DFT-HSE06 run on monoclinic CoCaKCl5 (space group No. 15) finished: computed smallest direct band-gap energy Eg,dir = 4.86 eV
DFT-r2SCAN run on tetragonal Al3Mn (space group No. 139) finished: unscreened Drude plasma frequency ħω_p = 3.99 eV, lowest principal unscreened plasma frequency = 3.39 eV, lowest plasmon frequency = 17.28 eV, absorptance averaged over the solar spectrum in the opaque limit = 39 %, daylight transmittance of a 10 nm film = 12 %, spectral width of the hyperbolic regime = 0.00 eV